{"formula": "OH-terminated amorphous SiO₂ (4.1 OH/nm²)", "case": "reaction O-H* + SiH3(NEt2) → O-SiH3* + HNEt2 (first ligand exchange), slab model with a 1.45 nm² lateral cell", "xc": "HSE06-D3(BJ)//r2SCAN+rVV10", "remark": "not checked against measurements; one patch of a glass that a learned potential made", "adsorption energy before reaction (negative if bound) [eV]": -1.16, "reaction energy (from the separated reactants to the separated products) [eV]": -0.68, "reaction energy (from the separated reactants to the separated products, at the best site found) [eV]": -0.84, "reaction energy (from the separated reactants to the adsorbed products, before desorption) [eV]": -1.30, "desorption energy of the gaseous product [eV]": 0.62}